Computed values

According to MS2, MoIr3 [P6_3/mmc] (+2.4% biaxial strain in the (11-20) plane) has an average DOS within approximately ±0.2 eV of the Fermi level of 0.625 states/eV per atom.
According to N12, ScPt2Zn3 [P6/mmm] (+1% biaxial strain in the (0001) plane, other dimensions held) has an average DOS within approximately ±0.2 eV of the Fermi level of 0.584 states/eV per atom, a strain-induced change in total energy of 2.483 meV atom⁻¹ and a half-trace of the in-plane stress tensor (compression negative) of 2.803 GPa.
According to MS1, VSi [P2_13] (on the lattice of CrSi) has an average DOS within approximately ±0.2 eV of the Fermi level of 0.406 states/eV per atom.
At the AM05 level, TiMoSi2 [Immm] shows an average DOS within approximately ±0.2 eV of the Fermi level of 0.586 states/eV per atom and a ⟨v_F⟩ of 5.022 10⁵ m/s.